{"formula": "P for Si in plane 1 (site 1, with 2 Pt and 2 Si as neighbours) at a contact of amorphous Pt0.50Si0.50 on Si, sample 3", "xc": "a tunnelling model on r2SCAN (VASP, unrelaxed)", "log10(contact resistivity in ohm-cm²)": -8.88}
{"formula": "As substituting for Si in plane 2 (site 4, 4 Si neighbors) at the a-Mo0.33Si0.67/Si interface, sample 2", "xc": "a tunnelling model on HSE06+SOC", "log10(contact resistivity in ohm-cm²)": -9.01}
{"formula": "P substituting for Si in plane 4 (site 1, 4 Si neighbors) at the a-Ti0.33Si0.67/Si interface, sample 3", "xc": "a tunnelling model on r2SCAN (VASP, relaxed, k points: 4)", "log10(contact resistivity in ohm-cm²)": -9.53}
{"formula": "Al_Si defect at film site 7 of Si/a-Ti0.50Si0.50 interface sample 1 (coordination environment: 6 Ti, 2 Si)", "xc": "a tunnelling model on r2SCAN (our DFT code, unrelaxed)", "log10(contact resistivity in ohm-cm²)": -8.54}
{"formula": "In-for-Si substitution in layer 2 of a-Ti0.50Si0.50/Si interface sample 23 (site 2, NN: 1 Ti + 4 Si)", "xc": "a tunnelling model on r2SCAN (VASP, relaxed, spin orbit: False)", "log10(contact resistivity in ohm-cm²)": -8.91}
{"formula": "substitutional Al on Si site 1 (2 Ge and 2 Si neighbors) in layer 5 of the a-Ti0.33(Si,Ge)0.67/Si0.5Ge0.5 interface (sample 3)", "xc": "a tunnelling model on r2SCAN (VASP, relaxed)", "log10(contact resistivity in ohm-cm²)": -9.44}
{"formula": "S dopant occupying the Ge position surrounded by 7 Ti and 2 Si within amorphous Ti0.62(Si,Ge)0.38 in contact with Si0.5Ge0.5 (site 6 of sample 4)", "xc": "a tunnelling model on HSE06+SOC", "log10(contact resistivity in ohm-cm²)": -8.69}
{"formula": "Se for Si in the film (site 4, with 6 Ti and 1 Si as neighbours) at a contact of amorphous Ti0.50Si0.50 on Si, sample 6", "xc": "a tunnelling model on r2SCAN (VASP, relaxed)", "log10(contact resistivity in ohm-cm²)": -9.35}
{"formula": "B for Si in plane 5 (site 8, with 4 Si as neighbours) at a contact of amorphous Ti0.50Si0.50 on Si, wide sample 1", "xc": "a tunnelling model on r2SCAN (our DFT code, on VASP's structure)", "log10(contact resistivity in ohm-cm²)": -9.08}
{"formula": "S substituting for Si in plane 2 (site 1, 4 Si neighbors) at the a-Ti0.50Si0.50/Si interface, sample 14", "xc": "a tunnelling model on r2SCAN (VASP, relaxed)", "log10(contact resistivity in ohm-cm²)": -9.27}
{"formula": "Sn_Si defect at film site 2 of Si/a-Ti0.50Si0.50 interface sample 4 (coordination environment: 5 Ti, 2 Si)", "xc": "a tunnelling model on HSE06+SOC", "log10(contact resistivity in ohm-cm²)": -9.32}
{"formula": "substitutional Se on Si site 2 (2 Ge and 2 Si neighbors) in layer 4 of the a-Ti0.50(Si,Ge)0.50/Si0.5Ge0.5 interface (sample 13)", "xc": "a tunnelling model on r2SCAN (VASP, relaxed)", "log10(contact resistivity in ohm-cm²)": -9.50}
{"formula": "carbon impurity occupying silicon site 11, surrounded by 9 Ti, in an amorphous Ti0.62Si0.38 contact layer on silicon (sample 4)", "xc": "a tunnelling model on HSE06+SOC", "log10(contact resistivity in ohm-cm²)": -9.22}
{"formula": "Ga_Ge at film site 15 of the a-Ti0.50(Si,Ge)0.50/Si0.5Ge0.5 contact (wide sample 3, neighbors: 6 Ti, 1 Ge, 1 Si)", "xc": "a tunnelling model on HSE06+SOC", "log10(contact resistivity in ohm-cm²)": -8.82}
{"formula": "P dopant occupying void site 1, surrounded by 1 Ti, 2 Ge and 4 Si atoms, in the film of amorphous-Ti0.50(Si,Ge)0.50-on-Si0.5Ge0.5 contact sample 14", "xc": "a tunnelling model on r2SCAN (VASP, relaxed)", "log10(contact resistivity in ohm-cm²)": -9.00}
{"formula": "Sb_Si defect at film site 4 of Si/a-Ti0.50Si0.50 interface sample 14 (coordination environment: 5 Ti, 3 Si)", "xc": "a tunnelling model on r2SCAN (VASP, relaxed)", "log10(contact resistivity in ohm-cm²)": -9.27}
{"formula": "P-on-Si substitution with 1 Ni, 2 Ge and 2 Si neighbours at the a-Ni0.50(Si,Ge)0.50-on-Si0.5Ge0.5 contact (layer 2, site 4, sample 4)", "xc": "a tunnelling model on HSE06 (our DFT code, unrelaxed)", "log10(contact resistivity in ohm-cm²)": -9.07}
{"formula": "S substituting for Si in plane 1 (site 1, 4 Si neighbors) at the a-Pt0.50Si0.50/Si interface, sample 1", "xc": "a tunnelling model on HSE06 (VASP, unrelaxed)", "log10(contact resistivity in ohm-cm²)": -9.24}
{"formula": "As substituting for Si in plane 3 (site 3, 4 Si neighbors) at the a-Y0.33Si0.67/Si interface, sample 4", "xc": "a tunnelling model on HSE06+SOC", "log10(contact resistivity in ohm-cm²)": -9.34}
{"formula": "Sb_Ge at film site 17 of the a-Ti0.50(Si,Ge)0.50/Si0.5Ge0.5 contact (wide sample 3, neighbors: 5 Ti, 1 Ge, 3 Si)", "xc": "a tunnelling model on HSE06+SOC (our DFT code)", "log10(contact resistivity in ohm-cm²)": -8.77}
{"formula": "S-for-Ge substitution in layer 2 of a-Ti0.50Ge0.50/Ge interface sample 2 (site 4, NN: 1 Ti + 4 Ge)", "xc": "a tunnelling model on r2SCAN (VASP, relaxed)", "log10(contact resistivity in ohm-cm²)": -9.51}
{"formula": "C dopant occupying void site 3, surrounded by 2 Ti, 1 Ge and 3 Si atoms, in the film of amorphous-Ti0.50(Si,Ge)0.50-on-Si0.5Ge0.5 contact sample 10", "xc": "a tunnelling model on r2SCAN (VASP, relaxed)", "log10(contact resistivity in ohm-cm²)": -9.13}
{"formula": "P substituting for Si in plane 3 (site 1, 4 Si neighbors) at the a-Co0.50Si0.50/Si interface, sample 3", "xc": "a tunnelling model on r2SCAN (VASP, relaxed)", "log10(contact resistivity in ohm-cm²)": -9.46}
{"formula": "In_Si defect with 2 Ge and 2 Si in its coordination shell at site 1 in plane 3 of the Si0.5Ge0.5/a-Ti0.50(Si,Ge)0.50 junction (wide sample 1)", "xc": "a tunnelling model on r2SCAN (VASP, relaxed)", "log10(contact resistivity in ohm-cm²)": -9.26}